Calculated properties

Formula	Symmetry	Method	Re ε_r at 633 nm wavelength	Imaginary relative permittivity (2nk) at 633 nm
Ti2MnAu	P4/mmm	r2SCAN	-2.7	15
HfNbGa6	P4/mmm	r2SCAN	18	23